DFT results

Compound, Space group, System, Theory, Calculated smallest direct gap [eV], experiment
ordered Hg0.5Zn0.5Se, "R3m, rhombohedral", -, hybrid DFT (HSE06), 0.745, -
LiGeP, "R3m, rhombohedral", -, BEEF-vdW, 1.444, -
In2AlSb3, "P3m1, trigonal", same cell size and shape as In2GaSb3, HSE12, 1.133, -
GaAl4P2As3, "I-4m2, tetragonal", -1.5% [110] uniaxial strain, hybrid DFT (HSE06), 2.241, -
gamma′-gallium monoselenide, -, -, TASK, 2.078, "GaSe (phase not stated): smallest direct gap 2.02 eV (single crystal, 298 K)"
MgB2C2, "Pnnm, orthorhombic", shear strain of +5.4% between the [010] and [001] directions, r2SCAN+D3(BJ)-ATM, 2.037, -
CaZn3Te4, "P-4m2, tetragonal", -, evGW@r2SCAN, 2.742, -
Al2BPAs2, "P3m1, trigonal", "biaxial ε∥ = -1%, (0001) plane", HSE12s, 1.161, -